Computed values

| Crystal | Space group | Functional | Remark | Formation enthalpy [eV/atom] |
|---|---|---|---|---|
| Ge₅SSe₃Te | I4mm | LAK | doubtful: it includes the strain energy of another functional's geometry | 0.0 |
| L12 GeMn₃ | Pm-3m | TM | - | -0.2 |
| Ba₂CaS₃ | P-3m1 | SevenNet-0 (machine-learned potential) | - | -2.1 |
| AgGeInS₄ | I-4 | HSE06 | - | -0.5 |
| PdSi₂Zr₂ | P4/mbm | r²SCAN | - | -1.0 |
| V4CrCN4 | I4mm | r²SCAN | doubtful: it includes the strain energy of another functional's geometry | -1.0 |
| Al₂CoO₆Sr₂ | C2/m | PBEsol | - | -2.3 |
| Be4FeSn | F-43m | RPA@r2SCAN | - | 0.0 |